| Crystal | Symmetry | Case | Method | Remark | Calculated band-gap energy [eV] | measured |
|---|---|---|---|---|---|---|
| Ge<sub>3</sub>Sb<sub>2</sub>S<sub>3</sub>Te<sub>3</sub> | Cm | +1.5% biaxial strain parallel to (100) | r2SCAN+rVV10 | - | 0.45 | - |
| NiPSe3 | R-3 | - | rev-vdW-DF2 | not the ground state | 0.00 | NiPSe3 (C2/m): optical gap 1.2 eV |